Calculated properties

the gas-phase reaction Mo(CH2CHCH2)Cp(CO)2 → Mo(CH2CHCH2)(CO)2 + Cp was studied in PBE0-D3(BJ) (remark: not checked against measurements; a ground state's spin is unsure), where its reaction enthalpy Δ_rH at T = 298 K equals 466.2 kJ mol⁻¹ and its reaction entropy at 298 K and 1 bar equals 227 J/(mol K). In(CH3)3 + Si2H6 → In(SiH3)(CH3)2 + SiH3CH3 (silylation, gas phase) was studied in ωB97M-V//ωB97X-D3(BJ) (remark: not checked against measurements), where its enthalpy change of the reaction at 298 K equals -48.2 kJ mol⁻¹, its ΔG_r at 1 bar and 100 °C equals -48.3 kJ mol⁻¹, its ΔG_r at 1 bar and 200 °C equals -48.1 kJ mol⁻¹, its ΔG_r at 1 bar and 300 °C equals -47.8 kJ mol⁻¹ and its ΔG_r at 1 bar and 400 °C equals -47.4 kJ mol⁻¹.